Simulation summary

## SrCaAuSi3 (Fmmm), Pt substituting for Au, 1 in 4
r2SCAN results
lattice constant a: 8.280 Å
cell parameter along the b axis: 9.028 Å
c: 14.33 Å
mean dopant-site bond length (CN = 3): 2.362 Å
change in cell volume per atom: -0.611 %

## FeW3 (#225)
r2SCAN+rVV10 results
remark: doubtful: it includes the strain energy of another functional's geometry
E_form: 0.20 eV per atom

## Ti4Co7Ge6 (#229)
r2SCAN+rVV10+SOC results
average DOS within approximately ±0.4 eV of the Fermi level: 0.733 states/eV per atom

## (100) LaMn2GeSi surface (#107), d_slab = 8.0 Å
PBEsol results
mean nearest-neighbour (NN) spacing: 2.471 Å
z_max − z_min of the slab's atomic positions: 6.240 Å
minimum distance between any two atoms: 2.279 Å

## (10-10) PdWP2 surface (#194), d_slab = 11.8 Å
r2SCAN+SOC results
remark: doubtful: it includes the strain energy of another functional's geometry
surface formation energy: 1.47 J m⁻²

## Zr5Al2Sb (#69)
r2SCAN results
average DOS within approximately ±0.4 eV of the Fermi level: 1.050 states/eV per atom

## (100) CaNiGe surface (#129), d_slab = 6.2 Å
HISS results
computed VBM–CBM gap: 0.00 eV

## Mg2Sc3Pd4 (#164)
WC results
average DOS within approximately ±0.2 eV of the Fermi level: 0.754 states/eV per atom

## Sc4Bi2O (I4/mmm), (100) surface, 6.4 Å film
MACE-MPA-0 (machine-learned potential) results
surface formation energy: 0.75 J m⁻²

## gamma-trititanium pentaoxide (#15), point defect Se_O (site 1 of 3), substituted fraction x = 1/20
r2SCAN results
substitution energy E_sub: 5.75 eV

## TiS2I2, point defect Sb_S (site 1 of 2) in a sheet, substituted fraction x = 1/12
PBEsol results
remark: doubtful
IP: 5.13 eV

## BaCaCoN2 (#12), point defect S_N (5-fold site), 12.5% S doping
PBEsol results
lattice constant a: 12.14 Å
cell parameter along the b axis: 5.037 Å
c: 8.221 Å
mean dopant-site bond length (CN = 2): 2.191 Å
change in cell volume per atom: 3.924 %

## Mo2Rh5Co (#38), neutral point defect O_i, 32-atom simulation cell
PBEsol results
average DOS within approximately ±0.4 eV of the Fermi level: 0.820 states/eV per atom
spin polarization ratio near the Fermi energy: 0.51 %
net spin magnetic moment per cell: 1.25 Bohr magnetons
maximum local spin moment: 0.443 Bohr magnetons

## (11-20) Mg2CdZnSe4 surface (#156), d_slab = 8.3 Å
r2SCAN+D3(BJ)-ATM results
IP: 6.20 eV

## KHO (#14), neutral point defect Cu_i, 24-atom simulation cell
r2SCAN+D3(BJ) results
net spin magnetic moment per cell: 1 Bohr magnetons
maximum local spin moment: 0.117 Bohr magnetons

## (0001) PtAg surface (#166), d_slab = 9.4 Å
r2SCAN+SOC results
work function φ: 4.72 eV

## WMn2Ga (#225)
r2SCAN-L results
average DOS within approximately ±0.2 eV of the Fermi level: 0.670 states/eV per atom
average band velocity magnitude at E_F: 2.175 10⁵ m/s
spin polarization ratio near the Fermi energy: -86.53 %
maximum local spin moment: 0.661 Bohr magnetons

## SrBiO3 (#15), point defect Sn_Bi (site 2 of 2), substituted fraction x = 1/8
r2SCAN results
lattice constant a: 10.44 Å
cell parameter along the b axis: 6.016 Å
c: 10.32 Å
mean dopant-site bond length (CN = 6): 2.099 Å
change in cell volume per atom: -1.782 %

## Zn2GeSiN4 (#6), neutral point defect V_Zn (4-fold site), 32 atoms per supercell, pure elements as reference
PBEsol results
defect formation enthalpy ΔH_f: 4.25 eV

## PdPtPTe3 (#12)
r2SCAN results
average DOS within approximately ±0.4 eV of the Fermi level: 0.361 states/eV per atom
energy relative to the composition-weighted average of Pd2PTe3 and Pt2PTe3 in their P-3m1 forms: 5.484 meV/atom

## MnFe2B (#82)
PET-OMat-S (machine-learned potential) results
G_VRH: 104.2 GPa
E_VRH: 261.0 GPa
elastic stiffness constant C11: 275.7 GPa
elastic stiffness constant C12: 140.5 GPa
elastic stiffness constant C13: 97.54 GPa
elastic stiffness constant C33: 357.0 GPa

## CaCuW2O8 (#2), neutral point defect Cu_W, 36-atom simulation cell
r2SCAN results
net spin magnetic moment per cell: 4 Bohr magnetons
maximum local spin moment: 0.828 Bohr magnetons

## Sc4RhPd2Ga (#166)
r2SCAN+SOC results
average DOS within approximately ±0.4 eV of the Fermi level: 0.552 states/eV per atom

## chalcopyrite zinc silicon diphosphide, point defect Rh_Zn, substituted fraction x = 1/8
PET-OMat-S (machine-learned potential) results
substitution energy E_sub: 0.81 eV